Simulation summary

## Ti adatom on TiSi$_2$(111) (C54 phase, Si-terminated), top atoms shifted to the lowest form found in the cut's own cell, with a the shortest axis and c the longest
RPBE + transition-state theory with r²SCAN vibrations results
remark: the same calculation in r2SCAN missed its lab check on pure metals' adatoms; a lower path may exist; the path runs obliquely to this direction
log10 of the defect's own diffusion coefficient in cm²/s at 300 °C (along [-110]): -16.3
log10 of the surface mass-transport diffusivity δD in cm³/s at 100 °C (along [-110], stoichiometric crystal): -42.0
log10 of the surface mass-transport diffusivity δD in cm³/s at 300 °C (along [-110], stoichiometric crystal): -31.4
log10 of the surface mass-transport diffusivity δD in cm³/s at 400 °C (along [-110], stoichiometric crystal): -28.4

## Al vacancy on Al/Lu-terminated C15 Al2Lu(110), bulk-truncated surface, most stable termination
PBEsol + transition-state theory with r²SCAN vibrations results
remark: the same calculation in r2SCAN missed its lab check on pure metals' adatoms; its lowest form is Al vacancy plus Al on Lu's site plus Lu on Al's site; this ideal face wouldn't be stable in equilibrium
log10 of the defect's own diffusion coefficient in cm²/s at 300 °C (along [-110]): -10.3
log10 of the surface mass-transport diffusivity δD in cm³/s at 100 °C (along [-110], stoichiometric crystal): -32.2
log10 of the surface mass-transport diffusivity δD in cm³/s at 300 °C (along [-110], stoichiometric crystal): -24.2
log10 of the surface mass-transport diffusivity δD in cm³/s at 400 °C (along [-110], stoichiometric crystal): -22.0

## AuAl (P2$_1$/m), $\mathrm{Al_{i}}$, β = 92°
r²SCAN + transition-state theory with r²SCAN vibrations results
remark: this method missed its lab check on diffusion in compounds; the barrier is too low for transition-state theory; a lower path may exist
log10 of the defect's own diffusion coefficient in cm²/s at 300 °C (along b): -4.4

## OsSi (Pm-3m), Os vacancy
PBEsol + transition-state theory with r²SCAN vibrations results
remark: the same calculation in r2SCAN missed its lab check on diffusion in compounds; an unusually small prefactor, for which the harmonic approximation is untested
log10 of the defect's own diffusion coefficient in cm²/s at 300 °C: -42.2

## the Si adatom on Si-terminated C40 NbSi2(10-10), top atoms shifted to the lowest form found in the cut's own cell
r²SCAN + transition-state theory with r²SCAN vibrations results
remark: this method missed its lab check on pure metals' adatoms
log10 of the defect's own diffusion coefficient in cm²/s at 300 °C (along [010]): -10.3
log10 of the surface mass-transport diffusivity δD in cm³/s at 100 °C (along [010], stoichiometric crystal): -24.8
log10 of the surface mass-transport diffusivity δD in cm³/s at 300 °C (along [010], stoichiometric crystal): -19.2
log10 of the surface mass-transport diffusivity δD in cm³/s at 400 °C (along [010], stoichiometric crystal): -17.7

## Si vacancy on Ni/Si-terminated fluorite NiSi2(110), ideal, unreconstructed surface
PBEsol + transition-state theory with r²SCAN vibrations results
remark: the same calculation in r2SCAN missed its lab check on pure metals' adatoms; this ideal face wouldn't be stable in equilibrium
log10 of the defect's own diffusion coefficient in cm²/s at 300 °C (along [-110]): -10.6

## Al adatom on Al/Ni-terminated D513 Ni2Al3(01-11), bulk-truncated surface, most stable termination
RPBE + transition-state theory with r²SCAN vibrations results
remark: the same calculation in r2SCAN missed its lab check on pure metals' adatoms; this ideal face wouldn't be stable in equilibrium
log10 of the defect's own diffusion coefficient in cm²/s at 300 °C (across [100]): -6.7
log10 of the surface mass-transport diffusivity δD in cm³/s at 100 °C (across [100], stoichiometric crystal): -21.0
log10 of the surface mass-transport diffusivity δD in cm³/s at 300 °C (across [100], stoichiometric crystal): -17.0
log10 of the surface mass-transport diffusivity δD in cm³/s at 400 °C (across [100], stoichiometric crystal): -15.8

## adsorbed Ru atom on Ru/Si-terminated RuSi(110) (CsCl structure), ideal, unreconstructed surface
r²SCAN + transition-state theory with r²SCAN vibrations results
remark: this method missed its lab check on pure metals' adatoms; its lowest form is Ru on Si's site plus Si adatom; uses lower magnetic states in which it wasn't relaxed
log10 of the defect's own diffusion coefficient in cm²/s at 300 °C (along [001]): -11.1
log10 of the surface mass-transport diffusivity δD in cm³/s at 100 °C (along [001], stoichiometric crystal): -63.9
log10 of the surface mass-transport diffusivity δD in cm³/s at 300 °C (along [001], stoichiometric crystal): -44.9
log10 of the surface mass-transport diffusivity δD in cm³/s at 400 °C (along [001], stoichiometric crystal): -39.6

## zirconium disilicide (ZrSi$_2$) (Cmcm), $\mathrm{V_{Zr}}$
r²SCAN + transition-state theory with r²SCAN vibrations results
remark: this method missed its lab check on diffusion in compounds; a lower path may exist
log10 of the defect's own diffusion coefficient in cm²/s at 300 °C (along a): -43.2

## ZrAl (Cmcm), $\mathrm{V_{Zr}}$
PBEsol + transition-state theory with r²SCAN vibrations results
remark: the same calculation in r2SCAN missed its lab check on diffusion in compounds; its lowest form is Al vacancy plus Al on Zr's site
log10 of the defect's own diffusion coefficient in cm²/s at 300 °C (along a): -17.0

## titanium trialuminide (Al$_3$Ti) (I4/mmm), Ti_Al–V_Al defect complex, D0_22 structure
r²SCAN + transition-state theory with r²SCAN vibrations results
remark: this method missed its lab check on diffusion in compounds; its lowest form is Ti vacancy plus 2 × Ti on Al's site; uses lower magnetic states in which it wasn't relaxed
log10 of the defect's own diffusion coefficient in cm²/s at 300 °C (along c): -19.1

## Ru$_2$Si (Pnma), $\mathrm{Si_{i}}$
r²SCAN + transition-state theory with r²SCAN vibrations results
remark: this method missed its lab check on diffusion in compounds; a lower path may exist
log10 of the defect's own diffusion coefficient in cm²/s at 300 °C (along b): -9.5